Simulation summary

Within r2SCAN ΔSCF, a Zn atom (with a share of the trapped electrons; neighbours O at 1.98, 2.00 and 2.12 Å; nearest metal Zn at 2.74 Å; 4.29 Å from the defect) at interstitial H (charge -1; as a hydroxyl; nearest metals Zn at 2.4 Å, Zn at 2.4 Å, Zn at 2.5 Å, Ga at 2.8 Å and In at 3.0 Å) in amorphous In-Ga-Zn oxide (In:Ga:Zn = 1:1:2) (remark: not checked against measurements; a learned potential made the glass; it may ionize in a larger cell; metals trap two of the electrons, and in HSE06 such forms are almost never as stable as charge +1; without the cell's charged background, about 0.2 eV higher per unit of positive charge) is found to have a ΔE_B(Zn 2p) with respect to the pristine-film Zn average of -0.22 eV.
A C atom (in C2H5Ga; bonded to 2 H, C and Ga) of the adsorbed product of the step O-H* + O-GaEt2* → (O)2GaEt* + C2H6 (earlier: GaEt3 binds at O-H and loses Et as C2H6) on amorphous SiO2 bearing 4.1 OH groups per square nanometer (coverage 0.69 per nm²) was studied in r2SCAN on r2SCAN+rVV10 geometries (remark: one small patch, and a learned potential made the glass; the surface is metastable, as it has a lower form; the product may have lower forms), where its ground-state q_Bader(C) equals -0.37 e, its q_Bader(C) with the core hole (hole charge included) equals -1.18 e and its adsorbate Bader electron gain in the core-hole state (overstates charge transfer) equals 0.21.
Within ωB97M-V//ωB97X-D3(BJ), the gas-phase reaction HfCpCl3 + SiH3OSiOSiH3 → Hf(SiCl(OSiH3)2)CpCl2 (second reactant: a molecular model of a twofold Si, which is a silylene; surface modeled: silica) (remark: not checked against measurements; another of the model's groups binds in the highest saddle, which may lie too low) is found to have a relative enthalpy ΔH of the singlet TS in step 1 of 2 at 298 K (separated reactants as zero) of -41.3 kJ/mol.
Within HSE06 on r2SCAN+rVV10 geometries, wurtzite Al0.75Sc0.25N with Si on 12.5% of the cation sites and compensating vacancies on 4.17% of the cation sites (stress-free, one quasi-random Al28Sc12Si6N48 cell, uniform polarization reversal through the layered hexagonal structure) is found to have a calculated E_g (at the transition state) of 3.35 eV.
Within transition-state theory on r2SCAN+rVV10, the reaction C6H11O* + H* → C6H12O at a full inhibitor layer of 3-hexyne (bound by hexyne + H* → C6H11*; 2.5 per nm²) on amorphous HfO2 with 6.7 OH per nm² (1.19 nm² cell) (remark: this method missed its lab check on layers' densities and losses; one patch of a glass that a learned potential made) is found to have a log10 of net reaction events per site per second at 150 °C, disregarding competing reactions of -0.8, a log10 of net reaction events per site per second at 250 °C, disregarding competing reactions of 3.0, a log10 of net reaction events per site per second at 350 °C, disregarding competing reactions of 5.5 and a log10 of net reaction events per site per second at 450 °C, disregarding competing reactions of 7.3.
Within r2SCAN+rVV10, a C atom (in C11H21O2; bonded to 2 C and O) of reacted 2,2,6,6-tetramethyl-3,5-heptanedione (enol) (turned into C11H21O2 (with H from the slab, on Si)) on (2×1)-reconstructed Si(100) surface with each dimer atom capped by one H (coverage 0.42 per nm²) (remark: other products may be lower) is found to have a min. C-C bond distance of 1.34 Å, a C-C bond length (max) of 1.51 Å, a bonded C–O distance of 1.36 Å and a height h above the top non-H atom of the adsorbate-free slab of 3.7 Å.
Within r2SCAN+rVV10//rev-vdW-DF2, the reaction CHNH* → CH* + NH* on Si/Ti-terminated C54-TiSi2(131) (axes a < b < c) (remark: not checked against measurements) is found to have a surface reaction energy ΔE, each adsorbate in its own cell of -1.21 eV.
Within LC-ωPBE-D3(BJ)/SMD//B3LYP-D4, the aqueous cleavage of the Si-Ge bond of SiH2(GeH3)-GeH3 (a cluster model of SiGe) by HO2⁻ (keeping its O-O bond) (3 further explicit waters, etchant at 1 mol/L, associative path) (remark: this method missed its lab check; the change with temperature is unreliable; ωB97M-V's barriers for Ge and SiGe are far above those from measured etch rates) is found to have a common logarithm of the transition-state theory (TST) rate per bond per second in 1 molar etchant at 80 °C of 2.6.
Within HSE06 on r2SCAN geometries, a Ga atom (bonded to 4 O at 1.81 to 1.85 Å) in a-InGaZnO4 (cooling rate 3 K/ps) (defect-free, quenched sample 1) (remark: such values missed their lab check; a learned potential made the glass) is found to have a quadrupole interaction constant C_Q of the ⁷¹Ga nucleus of -9.8 MHz.
Within DD-r2SCAN, the F_O defect in hafnon (hafnium silicate) (in its lowest form at each charge) (remark: not checked against measurements) is found to have a ΔV_rel (q = +1, E_F = E_V) of 1.0 Å³, a charge-state +1 relaxation volume, Fermi level pinned to the conduction band edge of 4.9 Å³, a biaxial strain coefficient of the formation energy ((001) plane, tensile strain positive) in charge state +1, Fermi energy at the valence-band maximum of -17 meV/%, a lowest slope of formation energy vs. tensile strain among defect orientations, uniaxial stress along [100], charge +1, Fermi level at the valence band maximum of -38 meV/% and an upper limit over orientations of the formation energy vs. tensile strain slope, uniaxial stress along [100], charge +1, Fermi energy at the valence band edge of 22 meV/%.
Within B2GP-PLYP-D3(BJ)//ωB97X-D3(BJ), the gas-phase dissociative ionization e⁻ + NMe2Pr → (CH3)2NCH2CH2⁺ (rearranged) + CH3 + 2 e⁻ (parent molecule: N,N-dimethylpropylamine) (remark: this method's mean absolute error is over its lab check's limit) is found to have a thermochemical threshold E_th(0 K) of 8.30 eV.
Within LAK with a full core hole on r2SCAN geometries, an O atom (of a hydroxyl; neighbours Zn at 2.07 Å (which has 4 O), In at 2.22 Å (5 O); H at 0.998 Å; 1.0 Å from the defect) at interstitial H (charge +1; as a hydroxyl; nearest metals Zn at 2.5 Å, In at 2.6 Å, Ga at 2.7 Å, In at 2.8 Å and Zn at 2.9 Å) in amorphous In-Ga-Zn oxide (In:Ga:Zn = 1:1:4) (1 eV broadening, energy scale calibrated to ZnO's measured peak) (remark: such values missed their lab check; a learned potential made the glass) is found to have an O K-edge onset energy (σ = 0.25 Mb) of 532.48 eV, an O K-edge XAS centroid (528–548 eV) of 539.38 eV, a 1st peak energy in O K-XANES (of 4 peaks) of 535.0 eV, an E_peak (O K-edge XAS, 2nd of 4 peaks) of 537.0 eV, a position of the 3rd of 4 oxygen K-edge X-ray absorption peaks of 539.4 eV and an O K-edge NEXAFS peak position (4th of 4) of 545.5 eV.